First-principles data

| Crystal | Space group | Case | Method | Remark | Result |
|---|---|---|---|---|---|
| initially pristine α-MoO3(010) after substitution of 2 Cl for each of 1.5 O atoms per nm² | - | surface area of 1.29 nm² per cell | RPBE//r2SCAN+rVV10 | a rebuilt layer, which a real surface needn't reach; the slab may be too thin | vacuum-level shift ΔE_vac from the unmodified surface, with the slab-interior potential as reference -0.40 eV |
| HCOOH* dissociation to COOH* + H* on (CH3)3CN/Mo(110) with 1.7 (CH3)3CN species/nm² | - | in-plane cell area 1.75 nm² | r2SCAN+rVV10//rev-vdW-DF2 | not checked against measurements | ΔE of reaction with adsorbates at infinite separation -0.60 eV |
| chlorine-passivated germanium (111) surface | - | reaction GeCl2(g) + Cl* → GeCl3* (insertion in a surface bond) at a surface Ge atom, A = 1.25 nm² per surface cell | rev-vdW-DF2//r2SCAN+rVV10 | not checked against measurements | activation energy from the adsorbed state 0.92 eV; relative energy of the transition state (zero = separated reactants) 0.65 eV; reverse activation energy 0.63 eV; ΔE‡_overall, largest rise from any state to a subsequent one 0.92 eV |
| α-cristobalite SiO2(101) with 4.9 single silanols per nm² | - | reaction O-WCl3(OH)* + H2O → O-WCl2(OH)2* + HCl (co-reactant's ligand exchange; following O-H* + WCl5 → O-WCl4* + HCl and then O-WCl4* + H2O → O-WCl3(OH)* + HCl; the grafted W is bonded to one O and one OH of the surface), 1.63 nm² cell | r2SCAN+rVV10 | not checked against measurements | precursor-state adsorption energy before reaction (negative = bound) -1.21 eV; reaction energy with both reactants and products at infinite separation 0.23 eV; reaction energy at the most stable site found, from separated reactants to separated products 0.15 eV; ΔE_rxn from the separated reactants to the adsorbed products, prior to desorption -0.20 eV; desorption energy of the gaseous product 0.43 eV |
| amorphous indium-gallium oxide (2:1 In:Ga) | - | In atom (bonded to 5 O; to 6 O without the defect; 2.40 Å from the defect) at an O vacancy holding one H (charge +1; as H on metal; the missing O was bonded to 2 In and 1 Ga; nearest metals Ga at 1.9 Å, In at 2.1 Å, In at 2.4 Å, Ga at 3.0 Å and In at 3.1 Å) | HSE06 on r2SCAN geometries | such values missed their lab check, which had only other elements; a learned potential made the glass | ¹¹⁵In NQCC (C_Q) -224 MHz |
| amorphous indium-zinc oxide (1:5 In:Zn) | - | Zn atom (bonded to 4 O; 2.94 Å from the defect) at interstitial H (charge +1; as a hydroxyl; nearest metals Zn at 2.3 Å, Zn at 2.4 Å, Zn at 2.6 Å, Zn at 2.7 Å and Zn at 2.8 Å) | LAK on r2SCAN geometries | such values missed their lab check; a learned potential made the glass; includes a lasting rearrangement of the glass | electric quadrupole interaction constant C_Q(⁶⁷Zn) 30.6 MHz |
| GaF3(01-12) (5-fold-coordinated site) | - | ligand transfer F* + Ga(NMe2)3 → NMe2* + GaF(NMe2)2, which hands NMe2 to a top Ga atom (originally bonded to 5 F), surface area of 2.01 nm² per cell | r2SCAN+rVV10 | the saddle may be that of another motion | qTS(F) of the reacting atom (Bader) -0.74 e; qTS(N) of the reacting atom (Bader) -1.19 e |
| Si | Fd-3m | interstitial C at the Frank partial of vacancy type, Burgers vector 1/3⟨111⟩, line along ⟨110⟩, fault plane (111), core structure: 5/7 ring, with every atom fourfold, one defect per 15.4 Å of line | r2SCAN meta-GGA | - | d_min(C–X) in bulk, X = any neighboring atom, charge state 0 1.73 Å; net charge on the carbon atom from Löwdin population analysis, for the bulk defect with total charge 0 -1.02 e; defect-induced volume change upon relaxation in the bulk, charge 0 7.9 Å³ |
| the gas-phase dissociative ionization e⁻ + W(PF3)4 → W(PF3)3⁺ + PF3 + 2 e⁻ | - | - | B2GP-PLYP-D3(BJ)//ωB97X-D3(BJ) | not checked against measurements | thermochemical reaction threshold ΔE(0 K) 10.25 eV |
| β-gallium sesquioxide | C2/m, monoclinic | magnesium–germanium complex (Mg_{Ga}–Ge_{Ga}), charge +1, spin 1/2, on the Ga site with 4 O at a mean 1.84 Å and the Ga site with 6 O at a mean 2.00 Å, about C1 symmetry, nucleus: Mg with 6 O at 1.99 to 2.11 Å, part of the defect, 2.1 Å from the atom with the most spin | HSE06 hybrid DFT | - | ²⁵Mg NQCC -4.65 MHz; ηQ 0.61; integrated spin magnetization in the atom's Voronoi volume -0.003 electrons; s-projected spin magnetization within the atom's PAW sphere -0.001 electrons; PAW-sphere p spin population of the atom -0.001 electrons |
| amorphous In-Ga-Zn-O (In:Ga:Zn = 2:1:3) | - | O atom (bonded to 2 In and 2 Zn; 3.27 Å from the defect) at an O vacancy holding two H (charge 0; as two H on metals; the missing O was bonded to 1 Ga and 3 Zn; nearest metals Zn at 1.9 Å, Zn at 2.0 Å, Zn at 2.5 Å, Ga at 3.2 Å and Zn at 3.3 Å) | r2SCAN meta-GGA | such values missed their lab check; a learned potential made the glass | C_Q (e²qQ/h) of ¹⁷O 1.00 MHz; asymmetry parameter η of the electric field gradient tensor 0.17 |
| IGZO (ZnInGaO4) | R3m, rhombohedral | gallium-site lithium (Li_{Ga}), ordered model, q = -2, n_def = 1×10²⁰ cm⁻³, T = 300 K, BTE-RTA without phonon-carrier scattering | PBEsol (partly with r2SCAN force constants) + T-matrix and Boltzmann transport | the same calculation in r2SCAN missed its lab check on dopants that give free carriers; the defect's scattering is probably a little low; the real, disordered material conducts heat much less well | phonon mean free path at 50% cumulative thermal conductivity 180 nm |